## amorphous SiO₂ with 4.1 OH/nm², band of the symmetric C-H stretch of CH3 bonded to C (mixed with the symmetric C-H stretch of CH2 bonded to two C; one mode per cell) at the reacting site before the step O-H* + O-Si(nPr)Cl2* → (O)2Si(nPr)Cl* + HCl (earlier: Si(nPr)Cl3 binds at O-H and loses Cl as HCl), slab model with a cell area of 1.5 nm²
rev-vdW-DF2 results
remark: such values missed their lab check in r2SCAN+rVV10; one small patch, and a learned potential made the glass
band position (harmonic approximation): 2944 cm^-1